Simulation summary

| Formula | Case | Method | Shortest O–Rh bond length between adsorbate and surface [Å] | Intramolecular C–H bond length of the adsorbed species [Å] | Intramolecular C–O bond length of the adsorbed species [Å] |
|---|---|---|---|---|---|
| CH3O adsorbed on Rh(111) precovered with 6.0 CO per nm² | 1.01 nm² cell | rev-vdW-DF2 | 2.10 | 1.10 | 1.45 |